chalcopyrite BeSiAs2 in I-42d by HSEsol → energy of formation -0.3 eV/atom
Er5Ni2In in I4/mcm by PBEsol → energy of formation -0.4 eV/atom
Ge₄Te₃S in P2/c by r2SCAN → energy of formation 0.0 eV/atom
ScSbTe₃ in Pnma by r2SCAN+rVV10 → energy of formation -0.8 eV/atom
CaCdSn in P-62m by rev-vdW-DF2 → energy of formation -0.6 eV/atom
Ca₃(BO₃)P in P6₃/mmc by r2SCAN → energy of formation -2.6 eV/atom
NbAl₂ in Pnma by r2SCAN → energy of formation -0.4 eV/atom
Nb3Au in Pm-3n by r2SCAN → energy of formation -0.1 eV/atom
V₃Cr₂B₆ in Cmmm by r2SCAN → energy of formation -0.7 eV/atom
beta-Ge₃N₄ in P6₃/m by PBEsol → energy of formation -0.2 eV/atom; vs measured: Ge3N4 (phase not stated): formation enthalpy -65.3 kJ/mol (298 K)
SrCu2Ga in Fm-3m by r2SCAN → energy of formation 0.1 eV/atom
DyNi₂Ga in Pna2₁ by r2SCAN → energy of formation -0.6 eV/atom
CaGe₂O₅ in Pbam by HSE06 → energy of formation -2.1 eV/atom
Ti3Ir2In3 in P-62m by r2SCAN → energy of formation -0.6 eV/atom
PtVO4 in I41md by r2SCAN → energy of formation -1.7 eV/atom
InAs in Pnnm by r2SCAN+rVV10 → energy of formation -0.3 eV/atom; vs measured: InAs (F-43m): formation enthalpy -57.8 kJ/mol
Ti4N in C2/m by r2SCAN → energy of formation -0.9 eV/atom
NaSr3IrO6 in R-3c by r2SCAN → energy of formation -2.3 eV/atom
Cu2ZnSiTe3S in Cm by HSE06 → energy of formation -0.4 eV/atom
NiMnFeO₄ in Imma by r2SCAN → energy of formation -1.7 eV/atom
AgHgCdAlS₄ in I-4 by r2SCAN+rVV10 → energy of formation -0.7 eV/atom
pyrochlore Y₂Ru₂O₇ by r2SCAN → energy of formation -2.5 eV/atom
AcAsO in Cmcm by r2SCAN → energy of formation -2.5 eV/atom
KBa₂Bi₂O₇ in I4mm by r2SCAN+rVV10 → energy of formation -2.0 eV/atom
Sc₄Sb₃S in Cmmm by r2SCAN+rVV10 → energy of formation -1.3 eV/atom
MgCdBe₂Se₄ in I-42m by r2SCAN+rVV10 → energy of formation -0.9 eV/atom
PbGe₃ in P-4m2 by r2SCAN+rVV10 → energy of formation 0.2 eV/atom
WCrB₂ in Amm2 by r2SCAN → energy of formation -0.4 eV/atom
CuPt-ordered InGaP₂ in R3m by HSEsol → energy of formation -0.4 eV/atom
TiTa5C4 in C2/m by r2SCAN → energy of formation -0.7 eV/atom
ScAlCO in P63mc by optB86b-vdW → energy of formation -1.9 eV/atom
YSi₃ in I4/mmm by r2SCAN+rVV10 → energy of formation -0.4 eV/atom